With DFT-PBE, we obtain for Co1 Cs2 O4 Si1 (I$\bar{4}$, No. 82) a maximum atomic magnetic moment μ$_{max}$ of 2.36 μ_B, a μ_0M_s of 0.00 T and a FM stabilisation energy against the most favourable competing order of -2 meV per magnetic atom.
Calculations on Cu4 Li4 Mn1 P1 (P4/n, No. 85) with DFT (r2SCAN) yield a crystallographic density D$_x$ of 4.75 g/cc, a decomposition energy (negative if stable) of 229 meV/atom, an atomization energy per atom of 2.97 eV atom⁻¹ and a Fermi-level density of states of 0.22 per eV per atom.
With hybrid DFT (HSE06), we obtain for defect chalcopyrite Hg$_2$SnSe$_4$ (I$\bar{4}$, No. 82) a calculated E$_g$ (direct) of 1.09 eV and a crystallographic density D$_x$ of 6.78 g/cc. In the lab, it shows a density of 7.03 g/cm³ (thiogallate (defect chalcopyrite)).
Calculations on Fe2 O4 V1 (R3m, No. 160) (transition: Curie) with PBE force theorem yield a paramagnetic Curie temperature θ$_p$ (force theorem) of -1045 K, a spin-wave bandwidth (magnetic force theorem) of 280 meV and a D$_{sw}$ (magnetic force theorem) of 1523 meV Å². Experimentally, Fe2 O4 V1 (spinel, Fd-3m) has a Curie-Weiss temperature of -550 K (asymptotic, from Néel hyperbola fit).